First-principles data

* bond scission of adsorbed CHCHC that gives CHC* and CH* on the Si-terminated (10-12) surface of TaSi2: optB88-vdW//rev-vdW-DF2 (remark: the same calculation in rev-vdW-DF2 missed its lab check; the surface itself rearranges; a much lower path may exist) intrinsic activation energy of the surface step, from the adsorbed reactant 1.94 eV
* gas-phase dissociation Ir(thd)(CO)⁺ → Ir(CO) + thd⁺ (rearranged), thd: 2,2,6,6-tetramethyl-3,5-heptanedionato: ωB97M-V//ωB97X-D3(BJ) (remark: not checked against measurements) reaction energy for dissociation at 0 K 2.48 eV
* interfacial F in the Cu(111)/N-TiN(111) coincidence interface (N-terminated TiN), substituting on the most open Cu site, one solute atom per 0.66 nm², matched at 4:3 surface cells, rotated by 30°, TiN strained by -2.4% and -2.4%: DFT-r2SCAN (remark: not checked against measurements; an idealized interface, with no sites tried inside the TiN) impurity segregation energy with respect to the substitutional position in bulk Cu (negative = attractive) 0.14 eV
* amorphous-phase HfO2, reaction Hf-O + HF → Hf-F + H-O of one molecule with one Hf-O bond, for a single typical 2.17 Å bond, target Hf 7-fold coordinated by O, leaving O 4-fold by Hf at 101°, 106° and 130° to the bond: PBE0-D3(BJ) on r²SCAN+rVV10 geometries (remark: the same calculation in r2SCAN+rVV10 missed its lab check on reaction energies; a learned potential made the glass; other bonds change too; the search is unsure in glasses with a metal; the molecule splits at another bond first; the attacked bond doesn't fully break) reaction energy ΔE referenced to the isolated molecule and the bare glass, negative if favorable 0.16 eV
* MoOI2(ads) → MoI2(ads) + O(ads) on Si-terminated tetragonal MoSi2(112): RPBE//rev-vdW-DF2 intrinsic activation energy of the surface step, from the adsorbed reactant 0.31 eV
* gas-phase dissociation Zn(OH)(acac) → Zn(acac) + OH, acac: acetylacetonato: r²SCAN-D4//ωB97X-D3(BJ) (remark: not checked against measurements) BDE(0 K) 4.07 eV
* gas-phase dissociation SiH(NMe2)3 → SiH(NMe2)2 + NMe2: PBE0-D3(BJ)//ωB97X-D3(BJ) (remark: not checked against measurements) BDE(0 K) 3.90 eV
* α-Al2O3 [R-3c], N on O's site next to interstitial H, charge +1, spin 1/2, about C1 symmetry, nucleus: Al with 5 O at 1.83 to 1.94 Å, 1 N at 1.93 Å and 1 H at 2.06 Å, 1.93 Å from the atom with the most spin: DFT-HSE06 ²⁷Al CQ -4.00 MHz, asymmetry parameter η 0.34, Voronoi atomic spin population ρ 0.000 electrons, atomic s spin population ρs (PAW sphere) -0.002 electrons, site-projected net spin of p character (PAW sphere) -0.001 electrons, Nd↑ − Nd↓ in the atom's PAW sphere 0.001 electrons